DFT results

## SrIn2O4 (Pnma), Mg on In's site, site 4c at 0.07 0.25 0.39, in the growth that favours it most
r2SCAN with HSE06 band edges results
formation energy with Fermi level at valence band top (charge +2): 1.13 eV
formation energy with Fermi level at valence band top (charge +1): 1.06 eV
formation energy with Fermi level at valence band top (charge 0): 1.50 eV
formation energy with Fermi level at valence band top (charge -1): 2.57 eV

## AgCdInS3 (Cm), Ag vacancy defect, under the most favorable growth conditions for the defect
r2SCAN+rVV10 with HSE06 band edges results
remark: further charges may be stable
formation energy with Fermi level at valence band top (charge +1): 1.41 eV
formation energy with Fermi level at valence band top (charge -1): 1.39 eV

## gallium mononitride, Ga vacancy defect neighboring Al replacing Ga
HSE results
remark: another spin is within 0.1 eV
net spin moment (charge +1): 0 μB
net spin moment (charge 0): 3 μB

## 6H-ZnS (P63mc), interstitial S, in the growth that favours it most
r2SCAN with HSE06 band edges results
formation energy with Fermi level at valence band top (charge +2): 1.58 eV
formation energy with Fermi level at valence band top (charge +1): 1.53 eV
formation energy with Fermi level at valence band top (charge 0): 2.21 eV
formation energy with Fermi level at valence band top (charge -1): 5.86 eV
formation energy with Fermi level at valence band top (charge -2): 8.55 eV

## LaYC (C2/m)
r2SCAN+rVV10 results
exfoliation energy: 82.1 meV/Å²
exfoliation energy: 325 meV/atom
layer states at Fermi level: 0.73 per eV per atom
layer work function: 3.79 eV
layer net moment: 0.12 μB per formula unit

## α-tellurium(IV) oxide, Ho replacing Te
HSE results
remark: 4f levels left out
transition level above valence band (+3/+2): 0.31 eV
transition level below conduction band (+3/+2): 3.85 eV

## CuRhSnS4(0 1 1) (Imma), Sn-terminated, with Cu beneath
r²SCAN results
work function: 4.4 eV

## AuInS (P21/c), In-on-Au antisite defect, under the most favorable growth conditions for the defect
r2SCAN with HSE06 band edges results
formation energy with Fermi level in mid gap: 1.08 eV

## YCr2Si2(1 0 1) (I4/mmm), terminated by half a layer of Y, with Cr beneath
r²SCAN results
work function: 3.2 eV

## TaCoP(0 0 1) (Pnma), Ta-terminated, with P beneath
r²SCAN results
work function: 4.2 eV

## scandium sesquitelluride(1 3 1) (C2/m), Sc2Te3-terminated, with Sc2Te3 beneath
r2SCAN+rVV10 results
calculated gap at face: 0.20 eV

## olivine-type Mg2SiSe4, N replacing Se, on the 4c site with fractional coordinates (0.07, 0.25, 0.74)
r2SCAN with HSE06 band edges results
remark: further charges may be stable
emission width at 300 K (electron capture at charge 0): 0.43 eV

## clinopyroxene NaGe2VO6(1 1 0), O-terminated, with VO beneath, from the bulk band edges
r2SCAN+U results
electron affinity: 4.1 eV

## LaRu2As2 (I4/mmm), dilute Sn dopant
r²SCAN results
remark: it replaces As
heat of solution at saturation: 0.66 eV
change of volume: 5.4 Å³ per solute atom

## TiNbN2 (P4/mmm), Nb_Ti + Ti_Nb antisite pair, charge: 0
r²SCAN results
energy to exchange two nearby atoms: -0.31 eV

## Ag2Ga2SeS3 (C2), Ag vacancy defect
HSE results
transition level above valence band (0/-1): 0.08 eV
transition level below conduction band (0/-1): 1.95 eV

## orthorhombic manganese monophosphide(1 0 0) (Pnma), terminated by half a layer of Mn, with P beneath
r²SCAN results
tensile surface stress averaged over directions: 0.9 N/m

## Tb3CuSiSe7 (P63), Tb vacancy defect
r2SCAN with HSE06 band edges results
remark: further charges may be stable; 4f levels left out
transition level above valence band (+1/-1): 0.41 eV
transition level below conduction band (+1/-1): 1.94 eV
transition level above valence band (-2/-3): 1.04 eV
transition level below conduction band (-2/-3): 1.31 eV

## AgCu2PSe4 (I-42m), As replacing Se
r2SCAN with HSE06 band edges results
transition level above valence band (0/-1): 0.74 eV
transition level below conduction band (0/-1): 0.52 eV

## Cs2Nb3O5Cl7(1 0 0) (C2/c), Cs-terminated, with 3 Cl beneath, from the bulk band edges
HSE results
electron affinity: 3.7 eV

## ScGa7N8(0 0 1) (Cm), Ga2N2-terminated, with Ga2N2 and Ga2N2 beneath, from the bulk band edges
r²SCAN results
electron affinity: 3.8 eV

## α-bismuth orthotantalate(1 0 0), terminated by 2 O, with TaO2 beneath
r²SCAN results
calculated gap at face: 3.54 eV

## OsSbS(0 1 0) (P21/c), SbS-terminated, with Os beneath, from the bulk band edges
HSE results
ionization potential: 5.5 eV

## hexagonal La2O3 (P-3m1), interstitial La
HSE results
emission width at 300 K (hole capture at charge +2): 0.48 eV

## Ba3LaIrO6 (R-3c), (01-12) surface, ending in half a plane of BaLa over O
r²SCAN results
remark: The ionisation energy lies outside the usual range, so it may be wrong
outer atoms move out from slab middle (Ba): -0.13 Å
outer atoms move out from slab middle (La): -0.04 Å

## Mn3ZnC (Pm-3m), (110) surface, ending in half a plane of Mn over MnZnC
r²SCAN results
tensile surface stress averaged over directions: 1.3 N/m

## C14H16CdN2O6S(1 0 0) (C2/c), terminated by 2 H, with C2H, H and H beneath, from the bulk band edges
r2SCAN+rVV10 results
electron affinity: 2.5 eV

## ZrPd2(1 1 0) (I4/mmm), ZrPd2-terminated, with ZrPd2 beneath
r²SCAN results
work function: 4.1 eV

## MgZn3Se4 (I-42m), Zn-on-Se antisite defect
r2SCAN with HSE06 band edges results
unpaired electrons (charge +2): 0.00
unpaired electrons (charge +1): 1
unpaired electrons (charge 0): 0.00
unpaired electrons (charge -1): 1

## BaAu2SnS4 (C2221), (001) surface, ending in half a plane of Ba over S, from the bulk band edges
r2SCAN+rVV10 results
electron affinity: 3.0 eV

## Mg2GaPN4 (Pmn21), Li replacing Mg
r2SCAN with HSE06 band edges results
remark: further charges may be stable
unpaired electrons (charge 0): 1
unpaired electrons (charge -1): 0.00

## Lu2Ti4O11 (C2/c), Ti vacancy defect, 8f site at (0.03, 0.48, 0.4)
r2SCAN with HSE06 band edges results
transition level above valence band (+2/+1): 1.19 eV
transition level below conduction band (+2/+1): 3.62 eV
transition level above valence band (+1/0): 1.23 eV
transition level below conduction band (+1/0): 3.58 eV
transition level above valence band (0/-1): 1.63 eV
transition level below conduction band (0/-1): 3.18 eV